{"formula": "Zn₄InGaO₇", "sg": "P6₃/mmc", "xc": "DFT-r2SCAN", "ratio of bulk to shear moduli (K/G)": 3.10, "vl [km/s]": 6.23, "transverse sound velocity [km/s]": 2.96, "average sound speed v_avg [km/s]": 3.33, "ΘD [K]": 436, "κL,min [W/(m K)]": 1.3}
{"formula": "SrCu₂Zn₁₀", "sg": "Fmmm", "xc": "DFT-r2SCAN", "ωp [eV]": 5.79, "RMS Fermi velocity [×10⁵ m/s]": 7.18, "ρλ [×10⁻¹⁶ Ω m²]": 11.5, "smallest intraband plasma frequency [eV]": 5.43, "ħω_p (max) [eV]": 6.45, "resistivity–mean free path product along the best axis [×10⁻¹⁶ Ω m²]": 9.90}